Within r2SCAN+rVV10, an O atom (in C5H7O2; bonded to C, and to Ru of the surface; O-C 1.25 Å, O-surface Ru 2.13 Å) of the adsorbed product of the step Cu(acac)2 → Cu(acac)* + acac* on bare Ru(0001) slab (coverage 0.99 per nm²) (remark: the product may have lower forms) is found to have a height above the topmost non-hydrogen atom of the adsorbate-free surface of 2.1 Å.

Within GGA-PBEsol, the {100}-microfaceted close-packed step (A step) on the (111) surface of CoSi<sub>2</sub> (cobalt disilicide) (fluorite structure, unreconstructed, terrace ending in a whole Si-Co-Si layer, one layer high, from the vicinal (113) surface with terraces 5.4 Å wide, third lowest-energy edge termination in PBEsol at midway chemical potentials, whose least coordinated atom is Co with 4 neighbours, with 1 fewer Si atom per period than the crystal and its terraces would have) (remark: such dipoles came out smaller than the few measured ones) is found to have a step dipole moment per repeat unit (positive when it reduces the work function) of 0.599 D.

Within PBE0-D3(BJ) on r2SCAN+rVV10 geometries, one Xe atom in OSG (SiCOH) with two methyl groups per three Si atoms (modeled as Si<sub>27</sub>C<sub>18</sub>O<sub>45</sub>H<sub>54</sub>) (at one cell's lowest site, centred 2.93 Å from the nearest atom of the undisturbed glass, closest contact Xe to H 3.07 Å) (remark: not checked against measurements; the glass is a bond-switching model) is found to have a solution energy E<sub>sol</sub> (gas-phase reference, negative = bound) of -0.30 eV.

Within r2SCAN+rVV10, an F atom (in C5H3F6O2; bonded to C; one of 6 alike) of reacted hexafluoroacetylacetone (enol) (turned into C5H3F6O2 (with H from the slab, on Si)) on Si(111), with one H on each top Si atom (coverage 0.87 per nm²) (remark: other products may be lower) is found to have an interatomic distance between bonded F and C atoms of 1.34 Å and a height above the topmost non-hydrogen atom of the adsorbate-free surface of 4.6 Å.

Within HSE06 ΔSCF on r2SCAN+rVV10 geometries, an S atom (bonded to H and C, and to Ga of the surface) of intact adsorbed EtSH on bare a-InGaZnO<sub>4</sub> surface (coverage 0.86 per nm²) (remark: not checked against measurements; one small patch, and a learned potential made the glass; at best metastable, as a reacted form is lower) is found to have a shift in sulfur 2p3/2 binding energy from that of sulfur bonded to hydrogen and carbon in ethanethiol vapour of 0.39 eV.

Within G0W0@r2SCAN + r2SCAN relaxation energies, a cerium-on-zirconium substitution in monoclinic zirconium oxide (P2<sub>1</sub>/c) (remark: less sure for a partly filled d or f shell; the host's gap may be too narrow; not converged with the cell's size; not checked against measurements) is found to have an acceptor ionization energy (0/−) of 3.65 eV.

the EI fragmentation TaCl<sub>5</sub>(NH<sub>3</sub>) + e⁻ → [NH<sub>3</sub>]⁺ + TaCl<sub>5</sub> + 2e⁻ (gas phase) was studied in r2SCAN-D4//ωB97X-D3(BJ) (remark: not checked against measurements), where its thermodynamic threshold energy at 0 K equals 11.10 eV.

a 3-atom Ir cluster on bare IrO2(110) (lowest form found, unreacted with the surface) was studied in GGA-PBEsol (remark: the same calculation in r2SCAN+rVV10 missed its lab check; may include a change of the surface itself; the thin slab distorts), where its average adatom–adatom binding energy per atom of the cluster, isolated-adatom reference (positive = attractive) equals 1.41 eV and its ΔE for detaching one adatom to infinite separation on the surface equals 1.90 eV.

Within HSE06 on r2SCAN+rVV10 geometries, In in place of Al at the 180° domain wall on (10-10) in wurtzite AlN (the zigzag inversion boundary IDB*, charge 0, one defect per 93 Å² of wall) (remark: not checked against measurements) is found to have a defect–domain-wall binding energy (positive = attractive) of 0.006 eV and an unsigned energy difference of the defect between the two domains of 0.000 eV.

Si-H bond cleavage in Si(SiH<sub>3</sub>)<sub>3</sub>-H (Si cluster model) by aqueous HCl (3 further explicit waters, etchant at 1 mol/L, its parts already together, direct path with no adduct) was studied in LC-ωPBE-D3(BJ)/SMD//B3LYP-D4 (remark: this method missed its lab check; the change with temperature is unreliable), where its log10 of the reaction rate per bond in 1/s from the Eyring equation at 80 °C with the preassociated etchant complex at 1 M equals -3.3.

A boron-on-hafnium substitution in monoclinic hafnium dioxide (charge +1, spin 1, about C1 symmetry, nucleus: Hf with 7 O at 2.02 to 2.34 Å, 4.03 Å from the atom with the most spin) was studied in DD-PBE0 on HSE06 geometries (remark: a lower, rearranged state exists; the isotropic part lacks core polarization), where its ¹⁷⁷Hf Fermi contact hyperfine interaction equals -16.5 MHz and its dipolar ¹⁷⁷Hf hyperfine coupling constant T (A∥ = a<sub>iso</sub> + 2T) equals 0.52 MHz.

Within r²SCAN, an O vacancy in a stack of monoclinic HfO<sub>2</sub>(010) sandwiched between TiN(001) electrodes (2.2 Å from the electrode's outer plane at interface 2, at a site bonded to 4 Hf + 1 Ti, 9.4×10¹³ per cm²) (remark: one site in one model; not checked against measurements) is found to have a formation energy with E<sub>F</sub> at the electrode Fermi level, relative to O<sub>2</sub> molecules of 6.11 eV, a scavenging reaction energy, this site's O to an inner N site of the electrode with the N pushed interface-ward or into the interface, negative if favorable of 6.20 eV, an oxygen scavenging energy of this site, with the O filling an existing N vacancy of the electrode (negative = favorable) of 1.54 eV and a ΔE for O transfer from this site to the nearest interface (negative = exothermic) of 0.23 eV.